First-principles data

We ran BEEF-vdW on a neutral missing Ti atom (VTi) (4-fold site) in Ti₅Ni₄P₄ (titanium nickel phosphide) (P1̄) (26-atom supercell, referenced to the pure elements) (remark: doubtful: it includes the strain energy of another functional's geometry) and found that its formation energy E_f is 3.06 eV.

We ran MS-PBEl on neutral Ga on the In site (GaIn) (site 3 of 4) in In₄GaAl₂N₇ (indium gallium aluminum nitride) (Cm) (28-atom supercell, referenced to the pure elements) (remark: doubtful: it includes the strain energy of another functional's geometry) and found that its formation energy E_f is -1.31 eV.

When neutral Sb on the As site (SbAs) in In₄AsSb₃ (P1̄) (32-atom supercell, referenced to the pure elements) is calculated with HSE (remark: doubtful: it includes the strain energy of another functional's geometry), the formation energy E_f is 0.24 eV.

When a neutral missing S atom (VS) (next to 2 Pt and 1 S) in PtPdS₄ (platinum palladium sulfide) (P2₁/c) (24-atom supercell, referenced to the pure elements) is calculated with LDA (remark: doubtful: it includes the strain energy of another functional's geometry), the formation energy E_f is 3.54 eV.

When a neutral missing C atom (VC) in Ta₂CN (P3̄m1) (32-atom supercell, referenced to the pure elements) is calculated with MACE-MPA-0 (machine-learned potential), the formation energy E_f is 1.37 eV.

When a neutral missing Sc atom (VSc) (site 2 of 4) in Sc₄InAl₂N₇ (scandium indium aluminum nitride) (Cm) (42-atom supercell, referenced to the pure elements) is calculated with HSE (remark: doubtful: it includes the strain energy of another functional's geometry), the formation energy E_f is 11.00 eV.

When a neutral missing Ni atom (VNi) in intermetallic YHfNi (P4/nmm) (24-atom supercell, referenced to the pure elements) is calculated with r²SCAN, the formation energy E_f is 2.16 eV.

When a neutral missing P atom (VP) (next to 4 In) in In₄GaP₂Sb₃ (P1) (30-atom supercell, referenced to the pure elements) is calculated with LDA (remark: doubtful: it includes the strain energy of another functional's geometry), the formation energy E_f is 2.39 eV.

When a neutral missing Rh atom (VRh) in intermetallic Sr₃Rh₂Cu (R3̄c) (24-atom supercell, referenced to the pure elements) is calculated with vdW-DF-cx (remark: doubtful: it includes the strain energy of another functional's geometry), the formation energy E_f is 0.64 eV.

When neutral Hf on the Zr site (HfZr) in Hf₃ZrP₄ (hafnium zirconium phosphide) (P3m1) (32-atom supercell, referenced to the pure elements) is calculated with r²SCAN, the formation energy E_f is 0.26 eV.

We ran BEEF-vdW on a neutral missing Sn atom (VSn) in intermetallic FeCoSn₄ (I422) (24-atom supercell, referenced to the pure elements) (remark: doubtful: it includes the strain energy of another functional's geometry) and found that its formation energy E_f is 0.89 eV.

When a neutral missing Al atom (VAl) (site 2 of 3) in Ga₂Al₃N₄P (R3m) (30-atom supercell, referenced to the pure elements) is calculated with GGA-PBEsol (remark: doubtful: it relaxed to a cell whose proportions differ from the given one's by over 8%), the formation energy E_f is 0.27 eV.

We ran GGA-PBEsol on a neutral missing Ru atom (VRu) (next to 2 Co, 2 Nb, 4 Ru and 6 Ti) in intermetallic Ti₃NbRu₃Co (Amm2) (32-atom supercell, referenced to the pure elements) and found that its formation energy E_f is 2.16 eV.

When a neutral Ga vacancy in GaS (Pnnm) (64-atom cell, S-rich) is calculated with GGA-PBEsol, the formation energy E_f is 1.94 eV.

When neutral Zr on the Zn site (ZrZn) in intermetallic ZrCu₂Zn (Fm3̄m) (32-atom supercell, referenced to the pure elements) is calculated with GGA-PBEsol, the formation energy E_f is 1.75 eV.

We ran optB88-vdW on a neutral missing Mg atom (VMg) in intermetallic Mg₂AuIn (P4/mmm) (32-atom supercell, referenced to the pure elements) (remark: doubtful: it includes the strain energy of another functional's geometry) and found that its formation energy E_f is 0.97 eV.

When a neutral missing Cd atom (VCd) (site 2 of 2) in Cd₃SnTe₄ (cadmium tin telluride) (I4̄2m) (32-atom supercell, referenced to the pure elements) is calculated with GGA-PBEsol (remark: doubtful), the formation energy E_f is 0.64 eV.

When a neutral Zr vacancy (8-fold site) in Zr5Sn3C (P63/mcm) (36-atom cell, from the pure elements) is calculated with GGA-PBEsol, the formation energy E_f is 1.92 eV.

We ran HSE on a neutral Cu vacancy (site 1 of 5) in Cu5Si (Cm) (36-atom cell, Cu-rich) (remark: doubtful: it includes the strain energy of another functional's geometry) and found that its formation energy E_f is 0.62 eV.

When a neutral Pd vacancy (next to 6 Ag, 2 Mg and 4 Pd) in MgPd6Ag5 (C2/m) (36-atom cell, from the pure elements) is calculated with HSE (remark: doubtful: it includes the strain energy of another functional's geometry), the formation energy E_f is 1.20 eV.

When a neutral missing S atom (VS) in Cd₂OS (Pnma) (32-atom supercell, referenced to the pure elements) is calculated with HSE (remark: doubtful: it includes the strain energy of another functional's geometry), the formation energy E_f is 2.14 eV.

When a neutral missing Ta atom (VTa) in intermetallic Ti₂TaRu₄Al (R3m) (32-atom supercell, referenced to the pure elements) is calculated with vdW-DF-cx (remark: doubtful: it includes the strain energy of another functional's geometry), the formation energy E_f is 4.73 eV.

We ran LDA on a neutral missing Mn atom (VMn) in Cs₂TlMnCl₆ (cesium thallium manganese chloride) (Fm3̄m) (40-atom supercell, referenced to the pure elements) (remark: doubtful: it includes the strain energy of another functional's geometry) and found that its formation energy E_f is 3.90 eV.

We ran LDA on a neutral Ag-on-Pd antisite in Ca4PdAg (P4/mmm) (24-atom cell, from the pure elements) and found that its formation energy E_f is 1.22 eV.